Calculations on an O atom (in C7H12HfNO2; bonded to O and Hf) of the adsorbed product of the step O-Hf(C5H5)(NMe2)2* + H2O2 → O-Hf(C5H5)(NMe2)(OOH)* + HNMe2 (earlier: HfCp(NMe2)3 binds at O-H and loses NMe2 as HNMe2) on α-cristobalite SiO2(101) with 4.9 single silanols per nm² (coverage 0.61 per nm²) with HSE06 ΔSCF on r²SCAN+rVV10 geometries (remark: its lab check passed, but had no case like this; the product may have lower forms; less sure, as electrons probably drifted into a level that the hole pulls down) yield an EB(O 1s) (adsorbate-free surface E_vac = 0, calibrated to one experimental line) of 538.05 eV and an oxygen 1s core-electron binding energy shift (ΔCEBE) from the same level in the substrate of 0.09 eV.

Calculations on a surface O atom (bonded to H and 2 Al; donating an H bond to O; 2.5 Å below the adsorbate-free surface's top heavy atom) beside intact adsorbed TaF5 on amorphous Al2O3 with 7.2 OH per nm² (coverage 0.90 per nm²) with HSE06 ΔSCF on r²SCAN+rVV10 geometries (remark: its lab check passed, but had no case like this; one small patch, and a learned potential made the glass; the surface is metastable, as it has a lower form; a bond of the surface opens) yield an EB(O 1s) (adsorbate-free surface E_vac = 0, calibrated to one experimental line) of 538.22 eV and an oxygen 1s core-electron binding energy shift (ΔCEBE) from the same level in the substrate of 2.23 eV.